Calculations on Ga2Ge2Te5 in P-3m1 (under biaxial strain of -1.6% in the (0001) plane) with rev-vdW-DF2 yield an avg. in-plane stress (+ = tension) of -1.371 GPa.
With rev-vdW-DF2, we obtain for ordered W0.5Mo0.5O3 in Pm (under biaxial strain of -2% in the (001) plane) an avg. in-plane stress (+ = tension) of -6.672 GPa.
With DFT-PBEsol, we obtain for ordered Ga0.75Al0.25As in Pm (under biaxial strain of -2% in the (001) plane) an avg. in-plane stress (+ = tension) of -3.519 GPa.
Calculations on CGe2Si2Sn in I-4m2 (under biaxial strain of +0.8% in the (001) plane) with DFT (r2SCAN) yield an avg. in-plane stress (+ = tension) of 1.199 GPa.